| crystal | case | functional | remark | trap energy above the o-Hf0.5Zr0.5O2 valence band maximum, +2/+1 transition [eV] |
|---|---|---|---|---|
| O vacancy with added H near the interface of orthorhombic Hf0.5Zr0.5O2(100) on amorphous SiO2 | within orthorhombic-phase Hf0.5Zr0.5O2 at a distance of 3.0 Å from interface 1 | r2SCAN | one site in one model; a metastable level in HSE06; the passivant doesn't stay bonded at the defect; a nearby site is lower; a lower state of another sort isn't counted; the same calculation in HSE06 missed its lab check | 0.58 |